DFT results

| Formula | Symmetry | Case | Theory | Result |
|---|---|---|---|---|
| GaPbIO6 | P312 | - | DFT-PBEsol | static k value 17.1 |
| ScVNO | P4/mmm | lattice parameters set to LuVNO values | mTASK | largest atomic spin magnetic moment 2.654 Bohr magnetons |